Computed values

* CH2NH2 adsorbed on Ru(10-11): rev-vdW-DF2 d_min(C–Ru), adsorbate C to surface Ru 2.17 Å, d_min(H–Ru), adsorbate H to surface Ru 2.01 Å, d_min(N–Ru), adsorbate N to surface Ru 2.14 Å, longest C-H bond length in the adsorbate 1.14 Å, d_C–N of the adsorbed species 1.48 Å, d_N–H of the adsorbed species 1.02 Å